First-principles data

## gaseous SeMe(SMe), name: (methanethiolato)(methyl)selenium
binary-encounter-Bethe (BEB) theory on Hartree-Fock orbitals with an ωB97M-V threshold results
remark: not checked against measurements
total ionisation cross section σ_ion for 70 eV electrons: 13.8 Å²
total ionisation cross section σ_ion for 100 eV electrons: 13.0 Å²
total ionisation cross section σ_ion for 200 eV electrons: 9.87 Å²
total ionisation cross section σ_ion for 500 eV electrons: 5.58 Å²
total ionisation cross section σ_ion for 1000 eV electrons: 3.33 Å²

## reaction CCHC* → CHC* + C* on Si-terminated HfSi(210) (axes b < c < a)
RPBE//rev-vdW-DF2 results
remark: not checked against measurements; the surface itself rearranges
reaction energy relative to isolated adsorbed species, without coadsorbate interactions: 1.28 eV